With r²SCAN, we obtain for monoclinic AuIrO8S2 (No. 12) a mean Bader charge (Au) of 0.68 e, a mean Bader charge (Ir) of 1.68 e, a mean Bader charge (S) of 4.07 e and a mean Bader charge (O) of -1.31 e.